DFT results

compound & symmetry & theory & elongation of the Wulff polyhedron & flatness of the equilibrium crystal shape & largest {hkl} Wulff area fraction [%] & average surface energy γ$_{avg}$ of the Wulff particle [J/m²] & energy of formation of a 5 nm nanocrystal [eV/atom] & Wulff shape sphericity Ψ \\
\hline
Nd$_5$SiTe$_5$ & C2/m & r²SCAN & 1.09 & 1.07 & 36 & 0.48 & -1.451 & 0.83 \\
Ta$_3$NaN$_5$ & Cmcm & r²SCAN & 1.05 & 1.19 & 27 & 1.19 & -1.056 & 0.91 \\